Compound & Symmetry & Case & Functional & Remark & Result \\
\hline
As$_2$Se$_3$ (arsenic(III) selenide) & Pnma & (100) facet, Se termination above AsSe & r2SCAN+rVV10 & - & direction-averaged surface stress (tensile positive) 0.3 N/m \\
MnCoB3 & Cmcm & (001) surface, ending in MnCoB3 over MnCoB3 & r²SCAN & - & direction-averaged surface stress (tensile positive) 3.1 N/m \\
LaMg4Rh & Pmma & (001) surface, ending in La over La & r²SCAN & - & work function φ 2.57 eV \\
LiHSeO3 & P212121 & (102) surface, ending in LiHO2 over O, from the bulk band edges & r²SCAN & - & electron affinity (EA) 2.21 eV \\
La10Se19 & P42/n & La vacancy, site 8g at 0.05 0.15 0.9, in the growth that favours it most & r2SCAN+rVV10 with HSE06 band edges & - & defect formation energy at the valence band maximum (q = -3) 3.33 eV \\
Ba$_2$Y$_2$O$_5$ (barium yttrium oxide) & C2/m & (010) facet, Ba$_2$Y$_2$O$_5$ termination above Ba$_2$Y$_2$O$_5$, from the bulk band edges & r²SCAN & - & ionisation energy 3.74 eV \\
type-I clathrate Ba$_4$Si$_{23}$(100) & - & 2 Si termination above 4 Si & r²SCAN & - & work function φ 4.14 eV \\
NiAs-type PtSn & P6$_3$/mmc & neutral Sn vacancy (VSn), Sn-rich & r²SCAN & - & formation energy without structural relaxation 2.56 eV; total magnetic moment change ΔM 0.0 μ_B \\
zircon-type hafnium orthosilicate & - & B–La defect pair (BSi–LaHf) & r²SCAN & - & pairing energy (positive means attraction) for ($\mathrm{B_{Si}}$-$\mathrm{La_{Hf}}$)[0] from $\mathrm{B_{Si}}$[+1] + $\mathrm{La_{Hf}}$[-1] 1.16 eV; pairing energy (positive means attraction) for ($\mathrm{B_{Si}}$-$\mathrm{La_{Hf}}$)[-1] from $\mathrm{B_{Si}}$[0] + $\mathrm{La_{Hf}}$[-1] 0.51 eV; pairing energy (positive means attraction) for ($\mathrm{B_{Si}}$-$\mathrm{La_{Hf}}$)[-2] from $\mathrm{B_{Si}}$[-1] + $\mathrm{La_{Hf}}$[-1] -0.06 eV \\
monoclinic zirconium oxide & - & Ca–Sr defect pair (CaZr–SrZr) & r²SCAN & the host may rearrange around Ca_Zr–Sr_Zr(-2) & metastable (-1/-2) thermodynamic transition level above the valence band edge 0.42 eV; metastable (-2/-3) thermodynamic transition level above the valence band edge 1.52 eV \\
C$_7$H$_8$CuIN$_2$O(01$\bar{1}$) & P$\bar{1}$ & H (out of OH$_2$) termination above OH (out of OH$_2$) and CH & r2SCAN+rVV10 & - & outward displacement of the outermost H atoms relative to the slab centre 0.12 Å \\
CsCl-type cesium bromide & - & neutral Br vacancy (VBr), neutral, unpaired electrons: 1 & r²SCAN & this method missed its lab check & E$_f$ (μ = 1/2 E(Br$_2$), free molecule) 4.55 eV \\
Dy(SeO3)Cl & Pnma & neutral O vacancy, site 4c at 0.25 0.25 0.82, O-rich & r²SCAN & - & E$_f$ 3.23 eV \\
corundum aluminium oxide & - & $\mathrm{Ge_{i}}$ migration, neutral & RPA+ on r2SCAN's orbitals & this method missed its lab check & diffusion barrier in the (0 0 1) plane 2.05 eV \\
DyCo(CN)$_6$ (dysprosium hexacyanocobaltate) & P6$_3$/mmc & (10$\bar{1}$0) facet, 2 N termination above Dy, from the bulk band edges & r²SCAN & 4f levels left out & electron affinity (EA) 3.00 eV \\
MgFeSn$_2$O$_6$ (magnesium iron tin oxide) & P1 & (1$\bar{1}$1) facet, O termination above 2 O, from the bulk band edges & r2SCAN+U & - & electron affinity (EA) 4.79 eV \\
Lu$_{0.75}$Tb$_{0.25}$VO$_4$ & I4$_1$/amd & randomly mixed alloy & HSE & 4f levels left out & theoretical bandgap bowing coefficient b 0.02 eV \\
BiIn$_3$Te$_2$ (bismuth indium telluride) & I4/mmm & (101) facet, half a plane of In termination above Te, In and Bi & r2SCAN+rVV10 & - & direction-averaged surface stress (tensile positive) 0.3 N/m \\
intermetallic BaSr$_2$Zn$_2$Ga$_2$ & R$\bar{3}$m & - & r2SCAN+rVV10 & - & E$_{form}$ -0.36 eV atom⁻¹ \\
Ti3AlN & Pm-3m & (111) surface, ending in half a plane of N over Ti3Al & r²SCAN & - & direction-averaged surface stress (tensile positive) 1.0 N/m \\
Ba$_4$TiSb$_4$ (barium titanium antimonide) & P4$_2$/nmc & Sm incorporated on the Ba sublattice (SmBa), in the growth that favours it most & r2SCAN+rVV10 with HSE06 band edges & - & defect formation energy at the valence band maximum (q = +1) 0.32 eV; defect formation energy at the valence band maximum (q = 0) 1.12 eV; defect formation energy at the valence band maximum (q = -1) 2.32 eV \\
Mg2CdTeSe2 & Cmc21 & (100) surface, ending in CdTe over MgSe, from the bulk band edges & HSE & - & ionisation energy 6.55 eV \\
bismuth-II & - & dilute solid solution of aluminum & r2SCAN+rVV10 & it replaces Bi & solution energy relative to the elemental solute 0.62 eV; ΔV on adding the solute -5.8 Å³ per solute atom \\
LaRhGe$_3$ (lanthanum rhodium germanide) & I4mm & (101) facet, La termination above Ge and, on the other side, Ge termination above Ge and Rh & r²SCAN & - & mean specific surface energy 1.21 J/m^2; mean direction-averaged surface stress (tensile positive) 1.5 N/m \\